Formula & Space group & Method & Result \\
\hline
Mg-Ni-In compound Mg$_3$Ni$_2$In & Fd$\bar{3}$m & r2SCAN meta-GGA & plasma frequency 4.07 eV; rms Fermi velocity 5.22 ×10⁵ m/s; resistivity times mean free path 16.5 ×10⁻¹⁶ Ω m² \\
Ir-Zn compound IrZn & C2/m & r2SCAN meta-GGA & elastic constant (C44) 92.0 GPa; elastic constant (C55) 88.9 GPa; elastic constant (C66) 61.4 GPa; elastic constant (C15) 5.8 GPa; elastic constant (C25) -20.2 GPa; elastic constant (C35) -2.9 GPa \\
La-Cu-Ga compound LaCu$_5$Ga$_2$ & Immm & r2SCAN meta-GGA & plasma frequency 5.12 eV; rms Fermi velocity 6.30 ×10⁵ m/s; resistivity times mean free path 12.4 ×10⁻¹⁶ Ω m²; lowest plasma frequency 4.58 eV; highest plasma frequency 6.05 eV; resistivity times mean free path along best axis 8.59 ×10⁻¹⁶ Ω m² \\
ordered LaRh$_2$Sn$_{1.5}$Ge$_{0.5}$ & P$\bar{4}$m2 & r2SCAN meta-GGA & mean Bader charge (La) 1.60 e; mean Bader charge (Rh) -0.95 e; mean Bader charge (Sn) 0.23 e; mean Bader charge (Ge) -0.10 e \\
Rb$_2$AuH$_3$ (rubidium gold hydride) & C2/c & r2SCAN + spin-orbit coupling & valence spin splitting 0.00 meV; valence spin splitting coefficient α 0.00 eV Å; conduction spin splitting 0.00 meV; conduction spin splitting coefficient α 0.00 eV Å \\
K-phase YSiO$_2$N & C2/c & r2SCAN meta-GGA & elastic constant (C44) 88.3 GPa; elastic constant (C55) 104 GPa; elastic constant (C66) 54.7 GPa; elastic constant (C15) 11.5 GPa; elastic constant (C25) 12.1 GPa; elastic constant (C35) -6.8 GPa \\
Ba$_2$Rh$_5$B$_4$ (barium rhodium boride) & Fmmm & r2SCAN meta-GGA & interband ε2 (3 eV) 11; interband ε2 (5 eV) 8.0 \\
Pa$_2$BeSi$_3$ (protactinium beryllium silicide) & Pmm2 & r2SCAN meta-GGA & states at Fermi level with spin-orbit coupling 0.85 per eV per atom \\